Calculated properties

* tetragonal PtNb2Ta3 in P4/mmm: r2SCAN hyperbolic window width 0.00 eV, mean interband ε″ (800–2500 nm) 58
* cubic Rh7Y4P6 in Im-3m: r2SCAN R(450 nm) 46 %, R(550 nm) 55 %, R(633 nm) 47 %, R(650 nm) 46 %
* orthorhombic UCeKS4 in Imma: r²SCAN+rVV10 net magnetization 0.3 Bohr magnetons per atom
* monoclinic C7H2F5NO in P21/c: r²SCAN+rVV10 volume per atom 11 A^3/atom
* tetragonal NiTa4P in P4/mcc: r2SCAN first-neighbor distance r(Ni–Ni) 2.46 Å, first-neighbor distance r(P–P) 2.46 Å, minimum Ta–Ni interatomic distance 2.60 Å
* orthorhombic Rh3RuLa8 in C222: r2SCAN volume per atom 33 A^3/atom
* monoclinic Sn2Pb3GeTe6 in C2/m: r²SCAN+rVV10 mean energy of the filled tellurium 5p states measured from the valence band edge -2.73 eV
* Pd7Bi2Se2 in C2/m: r2SCAN minimum Pd–Se interatomic distance 2.42 Å, minimum Pd–Bi interatomic distance 2.73 Å